Calculations on CuCdAlTe3 [Cm] with HSE06 hybrid DFT yield a volume of 30.0 Å³/atom.